Simulation summary

compound & case & method & remark & result \\
\hline
solid Ti(C5Me5)2(OtBu) & molecular crystal, space group P21/c, 4 formula units per primitive cell & rev-vdW-DF2 & this method missed its lab check on differences between like compounds; this functional's sublimation energies depend on the pseudopotentials & ΔE_sub (static, no vibrations) 127.5 kJ/mol; latent heat of sublimation at 298 K, estimated by subtracting 2RT from the static energy 122.5 kJ/mol; negative of the intermolecular lattice energy 131.2 kJ/mol; conformational energy change from the in-crystal to the relaxed gas-phase geometry -3.7 kJ/mol \\
solid Ti(C5Me5)(C7H15N2)(Me)2 (C7H15N2 has SMILES CCN=C[N-]C(C)(C)C) & hypothetical molecular crystal isostructural with the Zr analogue, space group P21/c, 4 f.u. per primitive cell, ordered approximation to a disordered crystal & rev-vdW-DF2 & this method missed its lab check on differences between like compounds; this functional's sublimation energies depend on the pseudopotentials & ΔE_sub (static, no vibrations) 128.0 kJ/mol; latent heat of sublimation at 298 K, estimated by subtracting 2RT from the static energy 123.1 kJ/mol; negative of the intermolecular lattice energy 135.1 kJ/mol; conformational energy change from the in-crystal to the relaxed gas-phase geometry -7.1 kJ/mol \\
sublimation of CdI2 & layered structure, space group P-3m1, 1 formula unit per primitive cell & r²SCAN+rVV10//rev-vdW-DF2 & the same calculation in rev-vdW-DF2 missed its lab check on differences between like compounds & ΔE_sub (static, no vibrations) 154.1 kJ/mol; ΔH_subl at T = 298 K 150.6 kJ/mol \\
solid Ru(C7H7O)(C5H5) (C7H7O has SMILES CC([O-])=C1C=CC=C1) & molecular crystal, space group P21/c, 4 formula units per primitive cell & r²SCAN+rVV10//rev-vdW-DF2 & the same calculation in rev-vdW-DF2 missed its lab check on differences between like compounds & ΔE_sub (static, no vibrations) 119.3 kJ/mol; latent heat of sublimation at 298 K, estimated by subtracting 2RT from the static energy 114.3 kJ/mol \\
sublimation 1/2 Rh2(C5HF6N2)4(MeCN)2(s) → RhC12F12H5N5(g) (C5HF6N2 has SMILES FC(F)(F)c1cc(C(F)(F)F)[n-]n1) & molecular solid, P-1, 1 f.u. per primitive cell & r²SCAN+rVV10//rev-vdW-DF2 & the same calculation in rev-vdW-DF2 missed its lab check on differences between like compounds & ΔE_sub (static, no vibrations) 385.1 kJ/mol; latent heat of sublimation at 298 K, estimated by subtracting 2RT from the static energy 380.1 kJ/mol \\
solid Hf(C6H7N2)2(NMe2)2 (C6H7N2 has SMILES CN=c1cccc[n-]1) & molecular crystal, space group Fdd2, 2 formula units per primitive cell, hypothetical packing copied from the Ti analogue & PBE0-D4//rev-vdW-DF2 & the same calculation in rev-vdW-DF2 missed its lab check on differences between like compounds & ΔE_sub (static, no vibrations) 113.1 kJ/mol; latent heat of sublimation at 298 K, estimated by subtracting 2RT from the static energy 108.2 kJ/mol; D4 dispersion contribution to the static sublimation energy 134.2 kJ/mol \\
sublimation 1/2 Zn2(C9H18NO)2(Et)2(s) → ZnC11H23NO(g) (C9H18NO has SMILES CC1(C)CCCC(C)(C)N1[O-]) & molecular solid, space group: C2/c, formula units per primitive cell: 2 & r²SCAN+rVV10//rev-vdW-DF2 & the same calculation in rev-vdW-DF2 missed its lab check on differences between like compounds & ΔE_sub (static, no vibrations) 138.3 kJ/mol; latent heat of sublimation at 298 K, estimated by subtracting 2RT from the static energy 133.3 kJ/mol \\
sublimation Ga2(mmp)2Cl4(s) → Ga2(mmp)2Cl4(g) & molecular solid, space group: P21/c, formula units per primitive cell: 2 & PBE0-D4//rev-vdW-DF2 & the same calculation in rev-vdW-DF2 missed its lab check on differences between like compounds & ΔE_sub (static, no vibrations) 134.4 kJ/mol; ΔH_subl at T = 298 K 129.3 kJ/mol; D4 dispersion contribution to the static sublimation energy 127.6 kJ/mol \\
solid Al(tBu)3 & molecular solid with P21/c symmetry, 8-formula-unit primitive cell, idealized ordered version of a disordered crystal & rev-vdW-DF2 & this method missed its lab check on differences between like compounds; this functional's sublimation energies depend on the pseudopotentials & ΔE_sub (static, no vibrations) 93.7 kJ/mol; latent heat of sublimation at 298 K, estimated by subtracting 2RT from the static energy 88.8 kJ/mol; negative of the intermolecular lattice energy 100.9 kJ/mol; conformational energy change from the in-crystal to the relaxed gas-phase geometry -7.2 kJ/mol \\
solid Ru(C12H17O)(C5Me5) (C12H17O has SMILES C=C(C)C=C1C=C([O-])CC(C)(C)C1) & molecular solid, space group: P21/c, formula units per primitive cell: 4 & r²SCAN+rVV10//rev-vdW-DF2 & the same calculation in rev-vdW-DF2 missed its lab check on differences between like compounds & ΔE_sub (static, no vibrations) 138.7 kJ/mol; latent heat of sublimation at 298 K, estimated by subtracting 2RT from the static energy 133.7 kJ/mol \\
solid Ta(iPr-famd)(NMe2)3(N3) & molecular solid, space group P212121, 4 formula units in the primitive cell & rev-vdW-DF2 & this method missed its lab check on differences between like compounds; this functional's sublimation energies depend on the pseudopotentials & ΔE_sub (static, no vibrations) 127.6 kJ/mol; latent heat of sublimation at 298 K, estimated by subtracting 2RT from the static energy 122.7 kJ/mol; negative of the intermolecular lattice energy 133.5 kJ/mol; conformational energy change from the in-crystal to the relaxed gas-phase geometry -5.9 kJ/mol \\
the sublimation Al2(mmp)2Cl4(s) → Al2(mmp)2Cl4(g) & molecular crystal, space group P21/c, 2 formula units per primitive cell, hypothetical packing copied from the Ga analogue & PBE0-D4//rev-vdW-DF2 & the same calculation in rev-vdW-DF2 missed its lab check on differences between like compounds & ΔE_sub (static, no vibrations) 134.5 kJ/mol; latent heat of sublimation at 298 K, estimated by subtracting 2RT from the static energy 129.5 kJ/mol; D4 dispersion contribution to the static sublimation energy 120.8 kJ/mol \\
solid C10H24Cl2N6Si (SMILES CN(C)C(=N[Si](Cl)(Cl)N=C(N(C)C)N(C)C)N(C)C) & hypothetical P21/c molecular crystal with 4 formula units in the primitive cell, packing taken from the Ge analog & PBE0-D4//rev-vdW-DF2 & the same calculation in rev-vdW-DF2 missed its lab check on differences between like compounds & ΔE_sub (static, no vibrations) 123.0 kJ/mol; latent heat of sublimation at 298 K, estimated by subtracting 2RT from the static energy 118.0 kJ/mol; D4 dispersion contribution to the static sublimation energy 121.9 kJ/mol \\
sublimation 1/2 In2(NMe2)4(Me)2(s) → InC5H15N2(g) & hypothetical molecular crystal isostructural with the Ga analogue, space group P21/c, 4 f.u. per primitive cell, ordered approximation to a disordered crystal & PBE0-D4//rev-vdW-DF2 & the same calculation in rev-vdW-DF2 missed its lab check on differences between like compounds; the real compound may be bridged, and far less volatile & ΔE_sub (static, no vibrations) 147.3 kJ/mol; latent heat of sublimation at 298 K, estimated by subtracting 2RT from the static energy 142.3 kJ/mol \\
solid Zr(C6H10NO)2(NEt2)2 (C6H10NO has SMILES CN=C(C)C=C(C)[O-]) & molecular solid, space group: C2/c, formula units per primitive cell: 2 & r²SCAN+rVV10//rev-vdW-DF2 & the same calculation in rev-vdW-DF2 missed its lab check on differences between like compounds & ΔE_sub (static, no vibrations) 139.6 kJ/mol; latent heat of sublimation at 298 K, estimated by subtracting 2RT from the static energy 134.7 kJ/mol \\
solid Ti(C9H18N2O)2 (C9H18N2O has SMILES CC1(C)C[N-]CCOCC[N-]C1) & hypothetical P21/c molecular crystal with 4 formula units in the primitive cell, packing taken from the Zr analog & r²SCAN-D4//rev-vdW-DF2 & the same calculation in rev-vdW-DF2 missed its lab check on differences between like compounds & ΔE_sub (static, no vibrations) 122.5 kJ/mol; latent heat of sublimation at 298 K, estimated by subtracting 2RT from the static energy 117.5 kJ/mol; D4 dispersion contribution to the static sublimation energy 84.5 kJ/mol \\
solid Sn(C5H10NO2)4 (C5H10NO2 has SMILES CCN(CC)C(=O)[O-]) & molecular solid, space group: C2/c, formula units per primitive cell: 2 & r²SCAN+rVV10//rev-vdW-DF2 & the same calculation in rev-vdW-DF2 missed its lab check on differences between like compounds & ΔE_sub (static, no vibrations) 218.7 kJ/mol; latent heat of sublimation at 298 K, estimated by subtracting 2RT from the static energy 213.8 kJ/mol \\
Cr(CO)6(s) & molecular crystal, space group Pnma, Z = 4 & rev-vdW-DF2 & this method missed its lab check on differences between like compounds; this functional's sublimation energies depend on the pseudopotentials & ΔE_sub (static, no vibrations) 71.6 kJ/mol; ΔH_subl at T = 298 K 66.8 kJ/mol; negative of the intermolecular lattice energy 71.8 kJ/mol; conformational energy change from the in-crystal to the relaxed gas-phase geometry -0.2 kJ/mol \\
solid W(C4H6F3O)4O (C4H6F3O has SMILES CC(C)([O-])C(F)(F)F) & molecular solid, space group: C2/c, formula units per primitive cell: 2 & rev-vdW-DF2 & this method missed its lab check on differences between like compounds; this functional's sublimation energies depend on the pseudopotentials & ΔE_sub (static, no vibrations) 127.2 kJ/mol; ΔH_subl at T = 298 K 123.1 kJ/mol; negative of the intermolecular lattice energy 133.6 kJ/mol; conformational energy change from the in-crystal to the relaxed gas-phase geometry -6.4 kJ/mol \\
solid [Sc(acac)3] complex & molecular crystal, space group Pbca, 8 formula units per primitive cell, hypothetical packing copied from the V analogue & r²SCAN+rVV10//rev-vdW-DF2 & the same calculation in rev-vdW-DF2 missed its lab check on differences between like compounds & ΔE_sub (static, no vibrations) 148.8 kJ/mol; ΔH_subl at T = 298 K 143.5 kJ/mol \\
sublimation Ga2(C8H15N2)2(Et)4(s) → Ga2(C8H15N2)2(Et)4(g) (C8H15N2 has SMILES CCC(C)N=C1CCC[N-]1) & hypothetical P21/c molecular crystal with 2 formula units in the primitive cell, packing taken from the Al analog & r²SCAN-D4//rev-vdW-DF2 & the same calculation in rev-vdW-DF2 missed its lab check on differences between like compounds & ΔE_sub (static, no vibrations) 145.2 kJ/mol; ΔH_subl at T = 298 K 142.4 kJ/mol; D4 dispersion contribution to the static sublimation energy 103.6 kJ/mol \\
sublimation of 2 SnCl2(s) to Sn2Cl4(g) & chain structure, space group Pnma, 4 formula units per primitive cell & rev-vdW-DF2 & this method missed its lab check on differences between like compounds; this functional's sublimation energies depend on the pseudopotentials & ΔE_sub (static, no vibrations) 164.7 kJ/mol; ΔH_subl at T = 298 K 160.3 kJ/mol \\
the sublimation Hf2(NMe2)8(s) → Hf2(NMe2)8(g) & molecular crystal, space group C2/c, 2 formula units per primitive cell & rev-vdW-DF2 & this method missed its lab check on differences between like compounds; this functional's sublimation energies depend on the pseudopotentials & ΔE_sub (static, no vibrations) 145.5 kJ/mol; ΔH_subl at T = 298 K 142.7 kJ/mol; negative of the intermolecular lattice energy 149.2 kJ/mol; conformational energy change from the in-crystal to the relaxed gas-phase geometry -3.7 kJ/mol \\
solid W(C16H20)(Me)2 (C16H20 has SMILES CC(C)(c1ccc[cH-]1)C(C)(C)c1ccc[cH-]1) & molecular solid, space group: P21/c, formula units per primitive cell: 4 & r²SCAN-D4//rev-vdW-DF2 & the same calculation in rev-vdW-DF2 missed its lab check on differences between like compounds & ΔE_sub (static, no vibrations) 105.3 kJ/mol; latent heat of sublimation at 298 K, estimated by subtracting 2RT from the static energy 100.3 kJ/mol; D4 dispersion contribution to the static sublimation energy 72.2 kJ/mol \\